Computed values

Calculations on one Ne atom in densified amorphous SiO2 (at one cell's bottleneck, centred 1.93 Å from the nearest atom of the undisturbed glass, closest contact Ne to O 2.20 Å) with r2SCAN+rVV10 (remark: not checked against measurements; the glass is a bond-switching model) yield a permeation barrier (highest point on the lowest-barrier path through the glass, relative to the free gas) of 1.14 eV, an Ea for diffusion (highest transition state on the easiest route through the glass vs. the most stable site) of 1.23 eV and a ΔE_ZPE for the barrier to permeation of 0.04 eV.
Calculations on vacant O site in a stack of non-crystalline ZrO2 between Pt(111) contacts (2.1 Å from the outermost atomic plane of the electrode at interface 1, coordinated by 1 Pt and 3 Zr, 9.9×10¹³ cm⁻²) with PBEsol (remark: one site in one model; includes a wider rearrangement of the stack; only its sign was checked against measurements) yield a ΔΦe, positive for increasing effective work function of -0.25 eV.